Simulation summary

compound, space group, theory, result
Ba5Pt intermetallic, Pmma, DFT (r2SCAN), main component Vzz of the EFG tensor at Pt 12.8 ×10²¹ V/m²; electric field gradient asymmetry η at the platinum nucleus 0.44
CrRh4Pt4 intermetallic, I4/mmm, DFT (r2SCAN), main component Vzz of the EFG tensor at Rh 0.86 ×10²¹ V/m²
Ti11Ir4Ga9 intermetallic, Cmmm, DFT (r2SCAN), main component Vzz of the EFG tensor at Ir 16.2 ×10²¹ V/m²; electric field gradient asymmetry η at the iridium nucleus 0.24; abs(CQ) for Ir 320 MHz; highest ν_NQR(Ir) 162 MHz
BaCeAuSe3 (barium cerium gold selenide), Cmcm, r²SCAN+rVV10, main component Vzz of the EFG tensor at Au -9.60 ×10²¹ V/m²; electric field gradient asymmetry η at the gold nucleus 0.72
Y4IrGe3, Pmm2, DFT (r2SCAN), main component Vzz of the EFG tensor at Ir 20.8 ×10²¹ V/m²; electric field gradient asymmetry η at the iridium nucleus 0.80; abs(CQ) for Ir 411 MHz; highest ν_NQR(Ir) 227 MHz
Pd2Ag3Au intermetallic, P-3m1, DFT (r2SCAN), main component Vzz of the EFG tensor at Au -3.16 ×10²¹ V/m²; electric field gradient asymmetry η at the gold nucleus 0.00; abs(CQ) for Au 41.8 MHz; highest ν_NQR(Au) 20.9 MHz
Pd4Pt4Sn intermetallic, I4/mmm, DFT (r2SCAN), main component Vzz of the EFG tensor at Pt 3.08 ×10²¹ V/m²; electric field gradient asymmetry η at the platinum nucleus 0.29
Pd2PtZn intermetallic, P4/mmm, DFT (r2SCAN), main component Vzz of the EFG tensor at Pt -6.21 ×10²¹ V/m²; electric field gradient asymmetry η at the platinum nucleus 0.00
Co3AuSi6 (cobalt gold silicide), R-3m, DFT (r2SCAN), main component Vzz of the EFG tensor at Au -44.2 ×10²¹ V/m²; electric field gradient asymmetry η at the gold nucleus 0.00; abs(CQ) for Au 585 MHz; highest ν_NQR(Au) 293 MHz
Ba2PtSi3, Fmmm, DFT (r2SCAN), main component Vzz of the EFG tensor at Pt 43.4 ×10²¹ V/m²; electric field gradient asymmetry η at the platinum nucleus 0.01
PtTi3Te6 (platinum titanium telluride), R-3, DFT (r2SCAN), main component Vzz of the EFG tensor at Pt -2.59 ×10²¹ V/m²; electric field gradient asymmetry η at the platinum nucleus 0.00
TiV6Sn6 intermetallic, P6/mmm, DFT (r2SCAN), main component Vzz of the EFG tensor at Ti -2.43 ×10²¹ V/m²; electric field gradient asymmetry η at the titanium nucleus 0.01; abs(CQ) for Ti 14.5 MHz; highest ν_NQR(Ti) 3.11 MHz; main component Vzz of the EFG tensor at V -6.00 ×10²¹ V/m²; electric field gradient asymmetry η at the vanadium nucleus 0.69
YAuZn4, P-6m2, DFT (r2SCAN), main component Vzz of the EFG tensor at Au -14.4 ×10²¹ V/m²; electric field gradient asymmetry η at the gold nucleus 0.00; abs(CQ) for Au 190 MHz; highest ν_NQR(Au) 95.2 MHz
Zr4Ag3Au intermetallic, P4mm, DFT (r2SCAN), main component Vzz of the EFG tensor at Au -15.0 ×10²¹ V/m²; electric field gradient asymmetry η at the gold nucleus 0.00; abs(CQ) for Au 199 MHz; highest ν_NQR(Au) 99.4 MHz
Ta4Nb4Au, I4/mmm, DFT (r2SCAN), main component Vzz of the EFG tensor at Au 8.52 ×10²¹ V/m²; electric field gradient asymmetry η at the gold nucleus 0.00; abs(CQ) for Au 113 MHz; highest ν_NQR(Au) 56.3 MHz
LaHf2Ir2 intermetallic, I4/mmm, DFT (r2SCAN), main component Vzz of the EFG tensor at Hf 21.5 ×10²¹ V/m²